| crystal | space group | system | functional | result |
|---|---|---|---|---|
| ordered PbSi0.5Ge1.5 | P3m1 | - | PET-OMat-S (machine-learned potential) | lowest zone-centre optic mode frequency (negative when imaginary) 27.42 cm^-1 |
| NiRb2O2 | I4/mmm | - | BEEF-vdW | maximum spin magnetic moment on a single atom 1.205 μB |
| TaCa2NO3 | Cmcm | - | WC | calculated energy band gap 0.95 eV |
| Ni8V3Nb | Immm | (001) biaxial strain, ε = +1% | r2SCAN | mean density of states in a window of roughly ±0.4 eV centred on EF 0.664 states/eV per atom; strain energy 3.319 meV atom⁻¹; mean in-plane normal stress in the tension-positive convention 4.405 GPa |
| Y2NO | R-3m | - | HSE06 | calculated energy band gap 0.00 eV |
| TaCs3S2Se2 | Fmm2 | (001) biaxial strain, ε = -2% | r2SCAN | strain energy 3.844 meV atom⁻¹; mean in-plane normal stress in the tension-positive convention -0.807 GPa |
| In3Ga3AlSb7 | R3m | - | SevenNet-l3i5 (machine-learned potential) | incompressibility 32 GPa |
| Ag2S (silver sulfide) | P212121 | - | PET-OMAD-S (machine-learned potential) | incompressibility 91 GPa |